DFT results

At the MGGAC level, triclinic Al₄B₂N₂AsP₃ in P1 shows a hole effective mass (harmonic mean over directions) of 0.447 mₑ.

According to HSEsol, the (1 0 0) face of tetragonal LaRuNAs in P4/nmm (6.1-Å-thick slab) has a computed Eg of 0.0 eV.